We ran PBEsol on K2S [Fm-3m] (+1% uniaxial strain along [111]) and found that its cell length a is 7.353 Å, its crystal density is 1.842 g cm⁻³, its ⟨d_NN⟩ is 3.178 Å, its shortest S–X distance (X in the first shell) is 3.178 Å, its d_max from S to its first coordination shell is 3.203 Å and its average lateral strain is -0.303 %. In the lab, unstrained K2S (Fm-3m) shows a density of 1.74 g/cm³. In the lab, unstrained K2S (fluorite, Fm-3m) shows a = 7.39 Å (X-ray diffraction).
When Cl4PdRb2 [P4/mmm] is calculated with LAK, the V/N is 32.2 A^3/atom.